At the r2SCAN+rVV10 level, a free-standing (001) film of 6 cation layers cut from polar orthorhombic (Pca21) HfO2 (polar axis c, 1×2 cell, with 2 × (OH⁻ added on the positive face and H⁺ added on the negative face), doped with 1 Ta for Hf and 1 N for O per 52 Å² cell, dopants in the outermost cation layer at the polarization's positive face) (remark: not checked against measurements; includes a lasting rearrangement of the host; sensitive to the arrangement of H) shows a change in vacuum-level discontinuity on dopant incorporation (surface with positive polarization charge minus surface with negative polarization charge) of -0.56 eV.

At the transition-state theory on r2SCAN+rVV10 level, the reaction O-H* + HfCp(NMe2)3 → O-Hf(C5H5)(NMe2)2* + HNMe2 (HfCp(NMe2)3 = (cyclopentadienyl)tris(dimethylamido)hafnium) at a full inhibitor layer of 1,2,4-triazole (bound by triazole + OH* → C2H2N3* + H2O; 3.4 per nm²), less one molecule per cell, on non-crystalline SiO2 with 4.1 surface OH groups per square nanometer (A = 1.45 nm², P = 10 Pa) (remark: not checked against measurements; one patch of a glass that a learned potential made; the slab has a lower form; with estimated vibrations) shows an Arrhenius activation energy for product desorption into the gas phase at 250 °C of 0.70 eV, a log10 of the pre-exponential of the product desorption step in s⁻¹ at 250 °C of 19.1 and a log10[k_des(product) (s⁻¹)] at 250 °C of 12.4.

According to DD-r2SCAN, a P substitutional on N in β-Si3N4 [P63/m, hexagonal] (3-fold Si-coordinated N site, mean distance 1.74 Å, total magnetic moment 0 μB for q = 0 and 1 μB for q = -1) (remark: one charge is never the lowest (negative U); the carrier changes its orbital on the way; such barriers missed their lab check, and real ones can be far lower) has a Marcus barrier for conduction-band electron capture by the 0 charge state of 0.03 eV.

At the harmonic transition-state theory on RPBE//rev-vdW-DF2 level, the decomposition of surface-bound CH3C(CH2)OH to surface-bound CH3C(CH)OH and hydrogen adatom on Rh(111) shows a 200 °C forward rate constant, log10(k/s⁻¹) of 9.4, a 300 °C forward rate constant, log10(k/s⁻¹) of 10.1, a 400 °C forward rate constant, log10(k/s⁻¹) of 10.5, a log10 of the backward rate constant in site⁻¹ s⁻¹ at 300 °C and unit coverages of 8.1 and a log10 of the fraction of gas-phase collisions with the surface that lead to reaction at 300 °C of -7.3.